Task: estimate the r2SCAN+rVV10 shifted to the HSE06 gap result for BaAgSb (space group P$\bar{6}$m2, #187).
Answer: refractive index in the long-wavelength limit 3.38, ε$_{∞}$ 11.4, refractive index at a wavelength of 589 nm 4.80, long-wavelength Δn 0.673, birefringence Δn at 589 nm 1.324 and direct optical absorption onset E$_{onset}$ at 1 μm⁻¹ 1.43 eV

Q: What does r2SCAN+rVV10 shifted to the HSE06 gap give for monoclinic ordered Rb0.5K1.5PaSe3 (space group C2/m, No. 12)?
A: The refractive index in the long-wavelength limit is 2.12, the ε$_{∞}$ is 4.48, the refractive index at a wavelength of 589 nm is 2.24, the long-wavelength Δn is 0.138, the birefringence Δn at 589 nm is 0.195 and the direct optical absorption onset E$_{onset}$ at 1 μm⁻¹ is 2.27 eV.

Task: estimate the r2SCAN+rVV10 shifted to the HSE06 gap result for C$_{20}$H$_{16}$Br$_{2}$CuN$_{8}$S$_{2}$ (space group P$\bar{1}$, #2).
Answer: refractive index in the long-wavelength limit 1.87, ε$_{∞}$ 3.51, refractive index at a wavelength of 589 nm 1.94, long-wavelength Δn 0.430, birefringence Δn at 589 nm 0.492 and Abbe number V$_{d}$ 15

Q: What does r2SCAN+rVV10 shifted to the HSE06 gap give for C$_{10}$H$_{14}$B$_{2}$CdCl$_{4}$N$_{2}$O$_{4}$ (space group P$\bar{1}$, #2)?
A: The refractive index in the long-wavelength limit is 1.76, the ε$_{∞}$ is 3.09, the refractive index at a wavelength of 589 nm is 1.80, the long-wavelength Δn is 0.240, the birefringence Δn at 589 nm is 0.266 and the Abbe number V$_{d}$ is 28.

Q: What does r2SCAN shifted to the HSE06 gap give for Na$_{4}$CaSi$_{2}$Se$_{6}$ (space group C2, #5)?
A: The refractive index in the long-wavelength limit is 2.19, the ε$_{∞}$ is 4.79, the refractive index at a wavelength of 589 nm is 2.29, the long-wavelength Δn is 0.108, the birefringence Δn at 589 nm is 0.119 and the Abbe number V$_{d}$ is 15.

Q: What does r2SCAN shifted to the HSE06 gap give for La$_{2}$Si$_{3}$O$_{9}$ (space group C2/m, #12)?
A: The refractive index in the long-wavelength limit is 1.85, the ε$_{∞}$ is 3.43, the refractive index at a wavelength of 589 nm is 1.87, the long-wavelength Δn is 0.054, the birefringence Δn at 589 nm is 0.057 and the Abbe number V$_{d}$ is 61.

Q: What does r2SCAN shifted to the HSE06 gap with spin–orbit coupling give for TlPbBr$_{3}$ (space group R3c, #161)?
A: The refractive index in the long-wavelength limit is 2.23, the ε$_{∞}$ is 4.96, the refractive index at a wavelength of 589 nm is 2.45, the long-wavelength Δn is 0.075, the birefringence Δn at 589 nm is 0.104 and the direct optical absorption onset E$_{onset}$ at 1 μm⁻¹ is 2.26 eV.

Q: What does r2SCAN shifted to the HSE06 gap give for RbAuF$_{4}$ (rubidium tetrafluoroaurate) (space group I4/mcm, #140)?
A: The refractive index in the long-wavelength limit is 1.55, the ε$_{∞}$ is 2.40, the refractive index at a wavelength of 589 nm is 1.57, the long-wavelength Δn is 0.081, the birefringence Δn at 589 nm is 0.087 and the Abbe number V$_{d}$ is 49.

Q: What does r2SCAN shifted to the HSE06 gap give for PtP$_{2}$O$_{7}$ (platinum pyrophosphate) (space group P2$_{1}$/c, #14)?
A: The refractive index in the long-wavelength limit is 1.90, the ε$_{∞}$ is 3.62, the refractive index at a wavelength of 589 nm is 1.96, the long-wavelength Δn is 0.091, the birefringence Δn at 589 nm is 0.113 and the Abbe number V$_{d}$ is 22.

Q: What does r2SCAN+U shifted to the HSE06 gap give for V$_{2}$O$_{3}$F$_{3}$ (space group P1, #1)?
A: The refractive index in the long-wavelength limit is 1.98, the ε$_{∞}$ is 3.91, the refractive index at a wavelength of 589 nm is 2.06, the long-wavelength Δn is 0.171, the birefringence Δn at 589 nm is 0.210 and the Abbe number V$_{d}$ is 12.

Task: estimate the r2SCAN+rVV10 shifted to the HSE06 gap result for NaPH2Se2 (space group C2/m).
Answer: refractive index in the long-wavelength limit 2.08, ε$_{∞}$ 4.34, refractive index at a wavelength of 589 nm 2.17, long-wavelength Δn 0.432, birefringence Δn at 589 nm 0.509 and Abbe number V$_{d}$ 15

Q: What does r2SCAN shifted to the HSE06 gap give for Ge(TeO$_{3}$)$_{2}$ (space group P2$_{1}$/c, #14)?
A: The refractive index in the long-wavelength limit is 1.92, the ε$_{∞}$ is 3.67, the refractive index at a wavelength of 589 nm is 1.96, the long-wavelength Δn is 0.063, the birefringence Δn at 589 nm is 0.070 and the Abbe number V$_{d}$ is 32.

Q: What does r2SCAN+rVV10 shifted to the HSE06 gap give for full-Heusler Ba$_{2}$AuSb?
A: The refractive index in the long-wavelength limit is 3.91, the ε$_{∞}$ is 15.3, the refractive index at a wavelength of 589 nm is 3.15, the direct optical absorption onset E$_{onset}$ at 1 μm⁻¹ is 1.34 eV, the theoretical energy difference ΔE (absorption onset minus band gap) is 0.38 eV and the direct optical absorption onset E$_{onset}$ at 10 μm⁻¹ is 1.36 eV.

Task: estimate the r2SCAN+U shifted to the HSE06 gap result for Sr$_{2}$YFe$_{3}$O$_{8}$ (space group P4/mmm, #123).
Answer: refractive index in the long-wavelength limit 2.10, ε$_{∞}$ 4.42, refractive index at a wavelength of 589 nm 2.18, long-wavelength Δn 0.003, birefringence Δn at 589 nm 0.004 and direct optical absorption onset E$_{onset}$ at 1 μm⁻¹ 3.43 eV

Q: What does r2SCAN+U+rVV10 shifted to the HSE06 gap give for triclinic Cl8RbSn2Ti (space group #2)?
A: The refractive index in the long-wavelength limit is 1.95, the ε$_{∞}$ is 3.80, the refractive index at a wavelength of 589 nm is 2.01, the long-wavelength Δn is 0.094, the birefringence Δn at 589 nm is 0.113 and the Abbe number V$_{d}$ is 20.

Q: What does r2SCAN shifted to the HSE06 gap give for CeHS (space group P6$_{3}$/mmc, #194)?
A: The refractive index in the long-wavelength limit is 2.49, the ε$_{∞}$ is 6.22, the refractive index at a wavelength of 589 nm is 2.78, the long-wavelength Δn is 0.089, the birefringence Δn at 589 nm is 0.285 and the direct optical absorption onset E$_{onset}$ at 1 μm⁻¹ is 2.07 eV.